Simulation summary

With HSE06 hybrid DFT, we obtain for Zr3Sn7O20 [P2/m, No. 10] a calculated Eg^dir of 3.16 eV, a calculated Eg (with SOC) of 3.16 eV, a mass density of 6.44 g/cc and a decomposition energy ΔEd (compound minus competing phases) of 18 meV/atom. Calculations on Li4Cr2Si3O10 [C2/c, No. 15] with r²SCAN+U yield a mass density of 3.02 g/cc and a decomposition energy ΔEd (compound minus competing phases) of 67 meV/atom. Calculations on FePd2 [P6_3/mmc, No. 194] with r2SCAN meta-GGA yield a shear modulus of elasticity of 68 GPa and an elastic modulus of 180 GPa. Calculations on LaTiClF6 [P6_3/mmc, No. 194] with r2SCAN meta-GGA yield a volume per atom of 16.4 Å³ per atom. With r2SCAN meta-GGA, we obtain for AsP2 [Cmc2_1, No. 36] a volume per atom of 24.9 Å³ per atom. Calculations on Mo2O3 [Pbcn, No. 60] with r2SCAN meta-GGA yield a shear modulus of elasticity of 133 GPa and an elastic modulus of 344 GPa. Calculations on a neutral N vacancy in ScHfN2 [I41/amd] (N-rich) with r2SCAN meta-GGA yield an energy of formation of 4.38 eV. With r2SCAN meta-GGA, we obtain for Ta2NbBi [P4/nmm, No. 129] a net magnetic moment μ of 0.00 Bohr magnetons per atom. With r2SCAN meta-GGA, we obtain for BaCaZnGa2GeO8 [Pc, No. 7] an E_form of -2.35 eV per atom. Calculations on interstitial hydrogen in B1 NdSb with r²SCAN+rVV10 (remark: 4f moments left out) yield a binding energy of a single interstitial H atom of -0.84 eV, a volume occupied by a single inserted H atom of 0.3 Å3 and a net spin moment change of the simulation cell after inserting one hydrogen atom of 0.00 Bohr magnetons. With r2SCAN meta-GGA, we obtain for Hf3ZrC4 [Cmmm] a volume per atom of 12.6 Å³ per atom. With r2SCAN meta-GGA, we obtain for GaZr4N4 [Cmcm] a shear modulus of elasticity of 115 GPa and an elastic modulus of 288 GPa. Calculations on InHf9TaO21 [P-1, No. 2] with r2SCAN meta-GGA yield a net magnetic moment μ of 0.00 Bohr magnetons per atom. Calculations on Cr3Mn10Si5 [I4mm, No. 107] with r2SCAN meta-GGA yield a bulk modulus of 121 GPa. With the study of adsorption in HSE06 (starting from r²SCAN's structures), we obtain for a (110) slab of Nb4MoTe4 [I4/m, No. 87] (slab: large) (remark: at this coverage) a HSE06 adsorption energy of H of 0.59 eV, a HSE06 adsorption energy of OH of -0.17 eV and a HSE06 adsorption energy of H relative to that of OH of 0.76 eV. With r²SCAN+rVV10, for its lowest face, we obtain for Pd43Se6 [Cmm2] a γs of 0.40 J/m2 and a work function Φ of 4.80 eV.